DFT results

With r2SCAN+rVV10, we obtain for HgCd3Te4 (No. 115) a mean Bader basin volume V_Bader of Hg of 29.9 Å^3, a mean Bader basin volume V_Bader of Cd of 24.6 Å^3 and a mean Bader basin volume V_Bader of Te of 43.3 Å^3.
Calculations on Zr4CoGa12 (No. 229) with r²SCAN yield a mean Bader basin volume V_Bader of Zr of 15.1 Å^3, a mean Bader basin volume V_Bader of Co of 13.8 Å^3 and a mean Bader basin volume V_Bader of Ga of 17.2 Å^3.
With r²SCAN, we obtain for TaCoIr (No. 194) a mean Bader basin volume V_Bader of Ta of 12.1 Å^3, a mean Bader basin volume V_Bader of Co of 11.5 Å^3 and a mean Bader basin volume V_Bader of Ir of 18.1 Å^3.
Calculations on HfTaAlC (No. 187) with r²SCAN yield a mean Bader basin volume V_Bader of Hf of 13.8 Å^3, a mean Bader basin volume V_Bader of Ta of 15.3 Å^3, a mean Bader basin volume V_Bader of Al of 19.9 Å^3 and a mean Bader basin volume V_Bader of C of 12.0 Å^3.
With r2SCAN+rVV10, we obtain for C6H8N2O3 (P-1) a mean Bader basin volume V_Bader of C of 7.7 Å^3, a mean Bader basin volume V_Bader of H of 5.4 Å^3, a mean Bader basin volume V_Bader of O of 15.5 Å^3 and a mean Bader basin volume V_Bader of N of 15.8 Å^3.
Calculations on SrYRh6B4 (Pmmm) with r²SCAN yield a mean Bader basin volume V_Bader of Sr of 15.7 Å^3, a mean Bader basin volume V_Bader of Y of 14.2 Å^3, a mean Bader basin volume V_Bader of Rh of 16.4 Å^3 and a mean Bader basin volume V_Bader of B of 7.8 Å^3.
With r²SCAN, we obtain for Ba2IrAgC (P4/mmm) a mean Bader basin volume V_Bader of Ba of 27.2 Å^3, a mean Bader basin volume V_Bader of Ir of 30.4 Å^3, a mean Bader basin volume V_Bader of Ag of 34.7 Å^3 and a mean Bader basin volume V_Bader of C of 13.9 Å^3.
With r²SCAN, we obtain for Hf4NbSn3 (I4/mcm) a mean Bader basin volume V_Bader of Hf of 17.6 Å^3, a mean Bader basin volume V_Bader of Nb of 18.5 Å^3 and a mean Bader basin volume V_Bader of Sn of 26.9 Å^3.
Calculations on Cs2Np3O8(SeO3)2 (No. 2) with r2SCAN+U yield a mean Bader basin volume V_Bader of Cs of 37.8 Å^3, a mean Bader basin volume V_Bader of Np of 14.3 Å^3, a mean Bader basin volume V_Bader of Se of 18.0 Å^3 and a mean Bader basin volume V_Bader of O of 16.3 Å^3.
With r2SCAN+rVV10, we obtain for manganese bismuth telluride (No. 166) a mean Bader basin volume V_Bader of Bi of 26.9 Å^3, a mean Bader basin volume V_Bader of Mn of 14.6 Å^3 and a mean Bader basin volume V_Bader of Te of 38.8 Å^3.
Calculations on Ta3MoFe2 (No. 123) with r²SCAN yield a mean Bader basin volume V_Bader of Ta of 15.0 Å^3, a mean Bader basin volume V_Bader of Mo of 17.0 Å^3 and a mean Bader basin volume V_Bader of Fe of 14.4 Å^3.
With r2SCAN+rVV10, we obtain for C11H11BrN2O2 (No. 4) a mean Bader basin volume V_Bader of C of 9.5 Å^3, a mean Bader basin volume V_Bader of H of 6.0 Å^3, a mean Bader basin volume V_Bader of O of 15.8 Å^3, a mean Bader basin volume V_Bader of N of 10.0 Å^3 and a mean Bader basin volume V_Bader of Br of 36.2 Å^3.
Calculations on Ba2RhPdBi4 (No. 38) with r2SCAN+rVV10 yield a mean Bader basin volume V_Bader of Ba of 28.8 Å^3, a mean Bader basin volume V_Bader of Rh of 23.3 Å^3, a mean Bader basin volume V_Bader of Pd of 23.6 Å^3 and a mean Bader basin volume V_Bader of Bi of 33.9 Å^3.
With r²SCAN, we obtain for Ti2GaC (No. 166) a mean Bader basin volume V_Bader of Ti of 9.7 Å^3, a mean Bader basin volume V_Bader of Ga of 22.1 Å^3 and a mean Bader basin volume V_Bader of C of 13.0 Å^3.
Calculations on BaPdZnGa2 (No. 119) with r²SCAN yield a mean Bader basin volume V_Bader of Ba of 25.9 Å^3, a mean Bader basin volume V_Bader of Pd of 23.1 Å^3, a mean Bader basin volume V_Bader of Zn of 18.5 Å^3 and a mean Bader basin volume V_Bader of Ga of 20.9 Å^3.
With r²SCAN, we obtain for NaLiSn2S4 (No. 42) a mean Bader basin volume V_Bader of Na of 9.1 Å^3, a mean Bader basin volume V_Bader of Li of 3.7 Å^3, a mean Bader basin volume V_Bader of Sn of 20.8 Å^3 and a mean Bader basin volume V_Bader of S of 31.0 Å^3.
With r²SCAN, we obtain for Nb2Mn3Pt (R-3m) a mean Bader basin volume V_Bader of Nb of 16.1 Å^3, a mean Bader basin volume V_Bader of Mn of 12.8 Å^3 and a mean Bader basin volume V_Bader of Pt of 21.2 Å^3.
Calculations on Sr2Ni (No. 62) with r2SCAN+rVV10 yield a mean Bader basin volume V_Bader of Sr of 37.5 Å^3 and a mean Bader basin volume V_Bader of Ni of 33.9 Å^3.
With r²SCAN, we obtain for MgZn2Ga2 (No. 139) a mean Bader basin volume V_Bader of Mg of 7.5 Å^3, a mean Bader basin volume V_Bader of Zn of 16.4 Å^3 and a mean Bader basin volume V_Bader of Ga of 23.4 Å^3.
With r²SCAN, we obtain for Y3Al (No. 221) a mean Bader basin volume V_Bader of Y of 22.9 Å^3 and a mean Bader basin volume V_Bader of Al of 40.7 Å^3.
With r2SCAN+rVV10, we obtain for TlPbLaBr6 (No. 163) a mean Bader basin volume V_Bader of Tl of 33.4 Å^3, a mean Bader basin volume V_Bader of Pb of 25.3 Å^3, a mean Bader basin volume V_Bader of La of 21.9 Å^3 and a mean Bader basin volume V_Bader of Br of 42.9 Å^3.
With r²SCAN, we obtain for HfRhIn (Cmcm) a mean Bader basin volume V_Bader of Hf of 14.4 Å^3, a mean Bader basin volume V_Bader of Rh of 22.4 Å^3 and a mean Bader basin volume V_Bader of In of 18.8 Å^3.
Calculations on La2Cu2Zn3 (No. 12) with r²SCAN yield a mean Bader basin volume V_Bader of La of 24.1 Å^3, a mean Bader basin volume V_Bader of Cu of 17.4 Å^3 and a mean Bader basin volume V_Bader of Zn of 18.5 Å^3.
With r2SCAN+U, we obtain for V2OF5 (Pc) a mean Bader basin volume V_Bader of V of 7.3 Å^3, a mean Bader basin volume V_Bader of O of 14.9 Å^3 and a mean Bader basin volume V_Bader of F of 14.0 Å^3.
With r²SCAN, we obtain for Y3Ir2Pd (Cmmm) a mean Bader basin volume V_Bader of Y of 14.2 Å^3, a mean Bader basin volume V_Bader of Ir of 27.5 Å^3 and a mean Bader basin volume V_Bader of Pd of 24.6 Å^3.
With r²SCAN, we obtain for Sr2AcPaN4 (No. 10) a mean Bader basin volume V_Bader of Sr of 18.3 Å^3, a mean Bader basin volume V_Bader of Ac of 22.4 Å^3, a mean Bader basin volume V_Bader of Pa of 17.6 Å^3 and a mean Bader basin volume V_Bader of N of 17.7 Å^3.
Calculations on Lu2HfIr3 (P4/mmm) with r²SCAN yield a mean Bader basin volume V_Bader of Lu of 13.1 Å^3, a mean Bader basin volume V_Bader of Hf of 11.9 Å^3 and a mean Bader basin volume V_Bader of Ir of 23.8 Å^3.
With r²SCAN, we obtain for BaMg11 (I41/amd) a mean Bader basin volume V_Bader of Ba of 32.7 Å^3 and a mean Bader basin volume V_Bader of Mg of 25.0 Å^3.
Calculations on Cs3Ni2Cl8 (No. 5) with r2SCAN+U+rVV10 yield a mean Bader basin volume V_Bader of Cs of 37.0 Å^3, a mean Bader basin volume V_Bader of Ni of 12.1 Å^3 and a mean Bader basin volume V_Bader of Cl of 33.3 Å^3.
Calculations on LiGa4AlTe8 (No. 111) with r2SCAN+rVV10 yield a mean Bader basin volume V_Bader of Li of 3.9 Å^3, a mean Bader basin volume V_Bader of Ga of 18.2 Å^3, a mean Bader basin volume V_Bader of Al of 8.8 Å^3 and a mean Bader basin volume V_Bader of Te of 42.9 Å^3.
Calculations on YSc2AgN (No. 123) with r²SCAN yield a mean Bader basin volume V_Bader of Y of 15.9 Å^3, a mean Bader basin volume V_Bader of Sc of 12.7 Å^3, a mean Bader basin volume V_Bader of Ag of 37.7 Å^3 and a mean Bader basin volume V_Bader of N of 15.1 Å^3.
With r²SCAN, we obtain for Ti5Fe4Al (No. 123) a mean Bader basin volume V_Bader of Ti of 10.5 Å^3, a mean Bader basin volume V_Bader of Fe of 17.1 Å^3 and a mean Bader basin volume V_Bader of Al of 18.7 Å^3.